bare (0001)-oriented cobalt surface, ordered monolayer of the carboxylic acid C13H23F3O2 (R-COOH → RCOO* + ½ H2, R = 12,12,12-trifluorododecyl), 3.17 molecules per nm², 1 per cell by rev-vdW-DF2 (remark: this kind of calculation missed its lab check) => monolayer thickness d between the uppermost atoms of the uncoated substrate and of the molecules, neglecting H 12.5 Å
layered hexagonal (held flat) GaN with In on 16.7% of the cation sites, clamped to the wurtzite phase's (0001) plane at +2% biaxial strain, one quasi-random Ga40In8N48 cell by DFT-PBEsol (remark: not checked against measurements) => a 3.306 Å, unit-cell parameter c 4.974 Å
the aqueous cleavage of the Si-O bond of Si-OH at a corner of the cage Si4O6, whose other corners bear H (a cluster model of SiO2) by HF, 3 further explicit waters, etchant at 1 mol/L, associative path by ωB97M-V/SMD//B3LYP-D4 (remark: this method missed its lab check) => electronic energy of the entrance-channel complex relative to the separated-reactant asymptote -34.5 kJ/mol, TS3 electronic energy (Si-O bond breaks, vs. free reactants) -24.2 kJ/mol
monoclinic HfO2 (P2_1/c), complex formed by a Cu interstitial defect and Zr on the Hf site, charge +2, spin 1/2, about C1 symmetry, nucleus: Hf with 7 O at 2.04 to 2.23 Å and 1 Cu at 2.55 Å, 2.55 Å from the atom with the most spin, the higher in isotropic coupling's size of 2 such by DFT-HSE06 (remark: hardly checked against measurements for such a metal; the isotropic part lacks core polarization) => isotropic hyperfine coupling constant of ¹⁷⁷Hf -5.51 MHz, axial part (A∥ − A_iso)/2 of the ¹⁷⁷Hf hyperfine tensor -0.32 MHz
alpha-Al2O3 (R-3c), Nb on Al's site, charge +1, spin 1/2, about C1 symmetry, nucleus: Al with 6 O at 1.82 to 2.01 Å, 2.87 Å from the atom with the most spin by DFT-HSE06 => ²⁷Al quadrupolar coupling constant -2.61 MHz, EFG asymmetry parameter η 0.44, site spin magnetisation (Voronoi-cell integration) 0.004 electrons, site-projected net spin of s character (PAW sphere) 0.001 electrons, d-projected spin magnetization within the atom's PAW sphere 0.001 electrons
gallium zinc oxide (amorphous, 2 Ga per 1 Zn), O atom (bonded to 1 Ga and 2 Zn at 1.81 to 1.95 Å), defect-free, quenched sample 5 by r²SCAN with semicore states (remark: such values missed their lab check; a learned potential made the glass) => ¹⁷O QCC (C_Q) 4.52 MHz
single F-for-O substitution in amorphous-phase In2O3, charge +1, as a fluoride ion, with F bonded to In at 2.17 Å, In at 2.41 Å, In at 2.60 Å by DFT-r2SCAN (remark: a learned potential made the glass) => ω_max of the defect (harmonic, host fixed) 328 cm^-1, Bader charge q_Bader of that F -0.80 e
reaction Rh(MeCp)(chd)* + O* → Rh(cyclo[CH2CHCHCHCHCH])(MeCp)* + OH* on Rh(111) precovered with 7.6 O per nm², 1.57 nm² cell, chd: 1,3-cyclohexadiene by rev-vdW-DF2 (remark: this method missed its lab check on clean surfaces' barriers; includes a transfer of charge that depends on the cell, and is probably overstated; the layer has a lower arrangement that the search missed; the layer rearranges into a higher form than its reference, and a lower one may exist; the search may have missed a lower arrangement of the layer) => transition-state energy relative to the separately adsorbed reactants 0.57 eV